Calculations on an In atom (bonded to 5 O; 3.42 Å from the defect) at an O vacancy holding one H (charge -1; as H on metal; the missing O was bonded to 4 Zn; nearest metals Zn at 1.8 Å, Zn at 1.9 Å, Zn at 2.1 Å, Zn at 2.7 Å and Zn at 3.1 Å) in indium zinc oxide (amorphous, 1 In per 5 Zn) with HSE06 on r²SCAN geometries (remark: such values missed their lab check, which had only other elements; a learned potential made the glass; it may ionize in a larger cell; metals trap two of the electrons, and in HSE06 such forms are almost never as stable as charge +1) yield a C_Q(¹¹⁵In) of 191 MHz.
With HSE06-D3(BJ)//r²SCAN+rVV10, we obtain for the reaction YH* + F* + SiH4(g) → YH2* + SiH3F(g) at a top Y atom (originally bonded to 8 F) on YF3(010) surface (surface unit cell of 1.66 nm²) (remark: not checked against measurements) a reaction energy for uptake of the ligand of 1.07 eV.